Computed values

* Ga_Si near the interface of an a-SiO₂ layer on a-InGaZnO₄ (model #2), site in the amorphous SiO₂ film, 2.8 Å off interface 1, CN = 4 (O): TASK (remark: one site in one model; one charge is only metastable; the same calculation in HSE06 missed its lab check) transition level above valence band of amorphous InGaZnO4 (0/-1) -0.36 eV
* Ge substituting for Ga, with H added, near the a-HfO₂/a-InGaZnO₄ interface, z = 2.9 Å into amorphous InGaZnO₄, with z = 0 at interface 1: r2SCAN (remark: one site in one model; one charge is only metastable; the glass itself may hold the carrier; includes a wider rearrangement of the stack; the same calculation in HSE06 missed its lab check) transition level above valence band of amorphous InGaZnO4 (+2/+1) 2.38 eV, transition level above valence band of amorphous InGaZnO4 (+2/0) 2.01 eV, transition level above valence band of amorphous InGaZnO4 (+1/0) 1.64 eV
* a Ga vacancy with added 3 H near the interface of amorphous Al2O3 on amorphous InGaZnO4, 2.2 Å into the amorphous InGaZnO4 from interface 1: r2SCAN (remark: one site in one model; one charge is only metastable; the glass itself may hold the carrier; the passivant doesn't stay bonded at the defect; the defect moves or rebonds away from this site; includes a wider rearrangement of the stack; its depth differs with its charge; the same calculation in HSE06 missed its lab check) transition level above valence band of amorphous InGaZnO4 (+1/0) -0.06 eV